With r²SCAN, we obtain for orthorhombic Bi2InSc3O4 (Amm2) an atomic volume of 17.8 A^3/atom.
With GGA-PBEsol, we obtain for orthorhombic Sn4Rh (Ccce) an atomic volume of 22.7 A^3/atom.
With PET-OMat-S+D3(BJ) (machine-learned potential), we obtain for monoclinic W3Se2S3Te (Cm) an atomic volume of 19.6 A^3/atom.
With N12, we obtain for tetragonal PtCs2F4BrCl (I4mm) an atomic volume of 24.6 A^3/atom.
Calculations on monoclinic Al2Ga8N4As3P3 (Pm) with GGA-PBEsol yield an atomic volume of 17.1 A^3/atom.
With HSE, we obtain for rhombohedral ordered Hg0.2Zn0.8S0.2Te0.8 (R3m) an atomic volume of 28.3 A^3/atom.
Calculations on rhombohedral Al2Co3Mo3 (R32) with MACE-MPA-0 (machine-learned potential) yield an atomic volume of 13.3 A^3/atom.
Calculations on rhombohedral CuAg3 (R-3m) with GGA-PBEsol yield an atomic volume of 15.4 A^3/atom.
Calculations on cubic PdV7 (Im-3m) with MACE-MPA-0 (machine-learned potential) yield an atomic volume of 13.5 A^3/atom.
Calculations on monoclinic Ni3Ge4 (C2/m) with r²SCAN yield an atomic volume of 14.3 A^3/atom.
Calculations on rhombohedral CuSc5Se2S6 (R3m) with PET-MAD-S 1.6 (machine-learned potential) yield an atomic volume of 21.9 A^3/atom.
Calculations on monoclinic Nb10C7 (C2/m) with GGA-PBEsol yield an atomic volume of 12.7 A^3/atom.